LC-ωPBE-D3(BJ)/SMD//B3LYP-D4 run on Nb–O bond cleavage in NbO(OH)₂-ONbO(OH)₂ (a cluster model of Nb₂O₅) by HCl in aqueous solution, 3 further explicit waters, etchant at 1 mol/L, its parts already together, a path on which the metal first binds the new group (remark: this method missed its lab check; the metal has fewer neighbors than in many solids, so may react far more easily than its film; the metal may hold too few waters; ωB97M-V's barriers on metals are below measured ones; forms with a further bridge, which can be much lower, were left out) finished: activation free energy at 25 °C (largest rise from the reactants or any earlier minimum) = 54.7 kJ/mol, log₁₀(k_TST/s⁻¹) per bond (25 °C, [preassociated etchant] = 1 M) = 3.2
ωB97M-V/C-PCM//B3LYP-D4 run on Si nitride Si-N scission by H₃PO₄ (Si(NH₂)F₂-N(SiH₃)₂ cluster, aqueous phase), 3 further explicit waters, etchant at 1 mol/L, an alternative to the lowest path found, associative path (remark: this method missed its lab check; ωB97M-V's Si-N barriers are far below those from measured etch rates) finished: activation free energy at 25 °C (largest rise from the reactants or any earlier minimum) = 61.6 kJ/mol
PBE0-D3(BJ)/SMD//B3LYP-D4 run on reaction in which OH⁻ cleaves the Zr–N bond of ZrF₃-NHZr(OH)₃, a model fragment of an oxidised zirconium nitride surface, in an aqueous medium, 3 further explicit waters, etchant at 1 mol/L, hydrolysis (remark: this method missed its lab check; the metal has fewer neighbors than in many solids, so may react far more easily than its film; the metal may hold too few waters; ωB97M-V's barriers on metals are below measured ones; forms with a further bridge, which can be much lower, were left out) finished: activation free energy at 25 °C (largest rise from the reactants or any earlier minimum) = 39.1 kJ/mol, log₁₀(k_TST/s⁻¹) per bond (25 °C, [etchant] = 1 M) = 5.9
r2SCAN-D4/SMD//B3LYP-D4 run on aqueous cleavage of the Si-O bond of C6H18O3Si3 (SMILES C[Si]1(C)O[Si](C)(C)[O:2][Si:1](C)(C)O1, between its mapped atoms) by acid hydrolysis with H3O⁺, 3 further explicit waters, etchant at 1 mol/L, associative path (remark: this method missed its lab check; probably too high, as the hydronium must stay beside the bond) finished: activation free energy at 25 °C (largest rise from the reactants or any earlier minimum) = 96.4 kJ/mol, log₁₀(k_TST/s⁻¹) per bond (25 °C, [etchant] = 1 M) = -4.1
DLPNO-CCSD(T)/CBS//B3LYP-D4 plus ωB97M-V/SMD solvation run on the aqueous cleavage of the Si-O bond of SiF3-OSi(OH)3 (a cluster model of SiO2) by OH⁻, 3 further explicit waters, etchant at 1 mol/L, associative path (remark: this method missed its lab check) finished: activation free energy at 25 °C (largest rise from the reactants or any earlier minimum) = 84.6 kJ/mol, log₁₀(k_TST/s⁻¹) per bond (25 °C, [etchant] = 1 M) = -2.0
ωB97M-V/SMD//B3LYP-D4 run on Si–O bond cleavage in Si(OSiH₃)₃-OH (a cluster model of SiO₂) by aqueous F⁻ in the presence of NH₄⁺, 3 further explicit waters, etchant at 1 mol/L, its parts already together, associative path (remark: this method missed its lab check) finished: activation free energy at 25 °C (largest rise from the reactants or any earlier minimum) = 65.1 kJ/mol, log₁₀(k_TST/s⁻¹) per bond (25 °C, [preassociated etchant] = 1 M) = 1.4
ωB97M-V/C-PCM//B3LYP-D4 run on the aqueous cleavage of the Si-O bond of Si(OH)3-OSi(OH)F2 (a cluster model of SiO2) by water (helped by H3PO4), 3 further explicit waters, etchant at 1 mol/L, associative path (remark: this method missed its lab check) finished: activation free energy at 25 °C (largest rise from the reactants or any earlier minimum) = 80.7 kJ/mol, log₁₀(k_TST/s⁻¹) per bond (25 °C, [etchant] = 1 M) = -1.3
r2SCAN-D4/SMD//B3LYP-D4 run on Si nitride Si-N scission by HF (Si(NH₂)₃-NH₂ cluster, aqueous phase), 3 further explicit waters, etchant at 1 mol/L, an alternative to the lowest path found, associative path (remark: this method missed its lab check; ωB97M-V's Si-N barriers are far below those from measured etch rates) finished: activation free energy at 25 °C (largest rise from the reactants or any earlier minimum) = 20.8 kJ/mol
LC-ωPBE-D3(BJ)/SMD//B3LYP-D4 run on Si-Si bond oxidation by peracetic acid in water (Si cluster model SiH₂(OH)-SiH₃), 3 further explicit waters, etchant at 1 mol/L, multistep oxidation (remark: this method missed its lab check) finished: activation free energy at 25 °C (largest rise from the reactants or any earlier minimum) = 101.8 kJ/mol, log₁₀(k_TST/s⁻¹) per bond (25 °C, [etchant] = 1 M) = -5.0
r2SCAN-D4/SMD//B3LYP-D4 run on the aqueous cleavage of the Ge-Si bond of Ge(SiH3)3-SiH3 (a cluster model of SiGe) by F⁻, 3 further explicit waters, etchant at 1 mol/L, direct path with no adduct (remark: this method missed its lab check; ωB97M-V's barriers for Ge and SiGe are far above those from measured etch rates) finished: activation free energy at 25 °C (largest rise from the reactants or any earlier minimum) = 185.3 kJ/mol, log₁₀(k_TST/s⁻¹) per bond (25 °C, [etchant] = 1 M) = -19.7
ωB97M-V/SMD//B3LYP-D4 run on wet chemical oxidation of the Ge-Si bond in SiGe (cluster model Ge(SiH₃)₃-SiH₃) by aqueous H₂O₂, 3 further explicit waters, etchant at 1 mol/L, one-step oxidation (remark: this method missed its lab check; ωB97M-V's barriers for Ge and SiGe are far above those from measured etch rates) finished: activation free energy at 25 °C (largest rise from the reactants or any earlier minimum) = 122.3 kJ/mol, log₁₀(k_TST/s⁻¹) per bond (25 °C, [etchant] = 1 M) = -8.6, Eyring log(k2/M⁻¹ s⁻¹) per bond at 25 °C and infinite dilution = -8.6
r2SCAN-D4/SMD//B3LYP-D4 run on Si–N bond cleavage in Si(NH₂)₂F-NH₂ (silicon nitride cluster model) via acid hydrolysis with aqueous H₃O⁺, 3 further explicit waters, etchant at 1 mol/L, an alternative to the lowest path found, associative path (remark: this method missed its lab check; ωB97M-V's Si-N barriers are far below those from measured etch rates) finished: activation free energy at 25 °C (largest rise from the reactants or any earlier minimum) = 52.5 kJ/mol
ωB97M-V/C-PCM//B3LYP-D4 run on wet-etch step in which aqueous OH⁻ and N(CH₃)₄⁺ together break the Si-Ge bond of the SiGe model SiH₂(GeH₃)-GeH₃, 3 further explicit waters, etchant at 1 mol/L, its parts already together, associative path (remark: this method missed its lab check; a structure keeps a stray imaginary mode; the vibrations don't confirm a saddle; ωB97M-V's barriers for Ge and SiGe are far above those from measured etch rates) finished: activation free energy at 25 °C (largest rise from the reactants or any earlier minimum) = 38.3 kJ/mol, log₁₀(k_TST/s⁻¹) per bond (25 °C, [preassociated etchant] = 1 M) = 6.1
PBE0-D3(BJ)/SMD//B3LYP-D4 run on the aqueous cleavage of the Si-N bond of Si(NH2)2(OH)-NHSiH3 (a cluster model of silicon nitride) by NH2O⁻, 3 further explicit waters, etchant at 1 mol/L, associative path (remark: this method missed its lab check; ωB97M-V's Si-N barriers are far below those from measured etch rates) finished: activation free energy at 25 °C (largest rise from the reactants or any earlier minimum) = 65.4 kJ/mol, log₁₀(k_TST/s⁻¹) per bond (25 °C, [etchant] = 1 M) = 1.3
ωB97M-V/SMD//B3LYP-D4 run on reaction of H₂O₂ with Sc(OH)₂(H₂O)–OSc(OH)₂(H₂O) (model compound for Sc₂O₃) in water that cleaves the Sc–O linkage but not the reagent's O–O bond, 3 further explicit waters, etchant at 1 mol/L, an alternative to the lowest path found, a path on which the metal first binds the new group (remark: this method missed its lab check; the metal has fewer neighbors than in many solids, so may react far more easily than its film; the metal may hold too few waters; ωB97M-V's barriers on metals are below measured ones; forms with a further bridge, which can be much lower, were left out) finished: activation free energy at 25 °C (largest rise from the reactants or any earlier minimum) = 64.3 kJ/mol
ωB97M-V/C-PCM//B3LYP-D4 run on breaking of the Si-O bond in a cluster model of SiO₂, Si(OH)₃-OSiH₃, on reaction with OH⁻ in the aqueous phase, 3 further explicit waters, etchant at 1 mol/L, associative path (remark: this method missed its lab check) finished: activation free energy at 25 °C (largest rise from the reactants or any earlier minimum) = 52.2 kJ/mol, log₁₀(k_TST/s⁻¹) per bond (25 °C, [etchant] = 1 M) = 3.7